First-principles data

We ran r2SCAN on Hg₂MgSSe₂ (space group Cm) and found that its volume is 27 Å³ per atom.
We ran r2SCAN on Ta_{Nb} in η-carbide CCr₃Nb₃ (1 of 12 replaced) (remark: doubtful: the average over energy may be far from the value at the Fermi level itself, and can even change the other way) and found that its density of states within about 0.4 eV of the Fermi level is 0.674 states/eV per atom.
We ran r2SCAN+D4 on Bi_{Te} in Cd₃S₂Te (space group Fdd2) (1 of 4 replaced) and found that its net spin moment of the cell is 1 μB and its largest spin moment on one atom is 0.299 μB.
When a nanosheet of SSeW (space group Pnnm) (number of layers: 1) is calculated with mTASK, the mean electron effective mass is 0.29 electron masses.
When Co_{Ru}⁰ (8-fold site) in Al₃CoNi₂Ru₂ (space group R3m) (supercell size: 32 atoms) is calculated with r2SCAN, the mean outward shift of the defect site's first shell of neighbours is -0.036 Å and the largest shift of a host atom is 0.057 Å.
When Hᵢ⁰ in Cu₂Ge₂Ni₃ (space group R3̄m) (relative to the pure elements, supercell of 28 atoms) is calculated with HSE06 (remark: doubtful: it includes the strain energy of another functional's geometry), the formation energy is 0.4 eV.
When In_{Cd} (next to 3 S and 1 Te) in Cd₂MgSTe₂ (space group P3m1) (1 of 8 replaced) is calculated with r2SCAN, the substitution energy is 0.7 eV.
When the (100) As₂Pd₈Sn surface (space group P1̄) (film 4.5 angstroms in thickness) is calculated with PET-MAD-S 1.6 (machine-learned potential), the surface energy is 1.2 J/m².
When the (100) surface of IrPt2B2 (space group C2/m) (12.1 Å film) is calculated with r2SCAN, the work function is 5.2 eV.
When the (110) Au₃La₃Pd₂ surface (space group Cmcm) (film 7.7 angstroms in thickness) is calculated with r2SCAN+SOC, the theoretical band gap is 0.0 eV.
We ran r2SCAN+SOC on Ta_{Ti} (15-fold site) in Pt₂Si₃Ti₃ (space group Cmcm) (1 of 18 replaced) (remark: doubtful: it includes the strain energy of another functional's geometry) and found that its substitution energy is 0.6 eV.
When a nanosheet of NbSe₄Zr (space group P2/m) (number of layers: 1) is calculated with r2SCAN+D3(BJ), the cleavage energy is 0.4 J/m².
When the (100) Pd₇Sc₃ surface (space group C2/m) (film 7.0 angstroms in thickness) is calculated with HSE06, the theoretical band gap is 0.0 eV.
When the (112̄0) CdPb₂SeTe₂ surface (space group P3m1) (film 8.7 angstroms in thickness) is calculated with PBEsol, the electron affinity is 4.0 eV.
We ran HSE06 on Ge_{Sr}⁰ in GeSe₃Sr (space group C2/m) (supercell size: 30 atoms) and found that its theoretical widest gap near the Fermi level is 1.899 eV and its theoretical gap between filled and empty levels is 1.899 eV.
We ran HSE06 on the (001) F₅KZr surface (space group Immm) (film 4.6 angstroms in thickness) and found that its surface energy is 0.2 J/m².
When Rh₂ScSn (space group P4/mmm) is calculated with MACE-MPA-0 (machine-learned potential), the volume is 17 Å³ per atom.
We ran HISS+SOC on the (010) K₂RbSb₃Sn surface (space group Cm) (film 8.6 angstroms in thickness) and found that its theoretical smallest direct gap is 0.393 eV.
We ran PBEsol+D3(BJ) on a (110) film of MgAuIn (about 9 Å thick, with Hg for the outermost Au) and found that its work function is 4.2 eV.
We ran rev-vdW-DF2 on NbRu₃ (space group P6₃/mmc) and found that its theoretical band gap is 0.0 eV. Experimentally, NbRu3 (phase not stated) has a band gap of 0 eV (a metal, no gap).
We ran r2SCAN on a (110) thin film of Hf₅In₃ (approx. thickness: 11 Å, orientation: {100} (parent cubic basis), substitution: Sn for outermost In) and found that its density of states within about 0.2 eV of the Fermi level is 0.847 states/eV per atom.
We ran HSE06 on the (100) As₂BaIrMn surface (space group I4̄m2) (film 7.9 angstroms in thickness) (remark: not the ground state; doubtful) and found that its work function is 3.2 eV.
When V_{Br}⁰ (12-fold site) in Ruddlesden–Popper antiperovskite Br₃Li₇O₂ (supercell size: 24 atoms) is calculated with HSE06, the theoretical widest gap near the Fermi level is 3.027 eV, the theoretical gap between filled and empty levels is 1.067 eV, the net spin moment of the cell is 1 μB and the largest spin moment on one atom is 0.028 μB.
We ran r2SCAN+D4+SOC on the (112̄0) Cd₃MgSTe₃ surface (space group P3m1) (film 4.5 angstroms in thickness) (remark: doubtful: it includes the strain energy of another functional's geometry) and found that its surface energy is 0.3 J/m².